Simulation summary

* Ag₂HfI₆ (Fdd2): HSE theoretical band gap 2.37 eV
* Pb₂UO₅ (C2/c): HSE06+D3 theoretical band gap 3.11 eV
* ReSiP (P3m1): r2SCANh theoretical band gap 0.41 eV
* Mg₄CdTe₅ (I4̄): DD-r2SCANH with spin-orbit coupling theoretical band gap 3.29 eV
* Ba2Sr2ZrW3O6N6 (Cc): HSE theoretical band gap 1.77 eV
* LaCuMgS3 (Cmcm): DD-r2SCANH with spin-orbit coupling theoretical band gap 2.25 eV
* Zn₂SnSiAs₄ (I4̄): G0W0 with spin-orbit coupling theoretical band gap 1.39 eV
* InAl₃Sb₄ (I4̄2m): DD-r2SCANH with spin-orbit coupling theoretical band gap 1.47 eV
* AlTe (C2/m): DD-RSH-CAM with spin-orbit coupling theoretical band gap 2.08 eV
* Zr₃Ru₄Al₁₂ (Cmcm): r²SCAN theoretical band gap 0.00 eV
* Gd₆O(CO₃)₆(OH)₄ (P3): HSE theoretical band gap 5.85 eV
* CaLaSi₂ (Amm2): r²SCAN theoretical band gap 0.00 eV
* CsRb2Mg2Cl7 (I4/mmm): HSE theoretical band gap 6.09 eV
* pyrochlore La₂Hf₂O₇ (Fd3̄m): TASK theoretical band gap 5.70 eV [measured: La2Hf2O7 (Fd-3m): band gap = 5.6 eV (film, photoconductivity)]
* LiZn₆IO₄F₁₂ (Pmmm): r2SCAN+rVV10 theoretical band gap 1.66 eV
* YScO₃ (R3c): HSE theoretical band gap 6.33 eV [measured: YScO3 (phase not stated): band gap = 5.8 eV (film, co-sputtered on Ge)]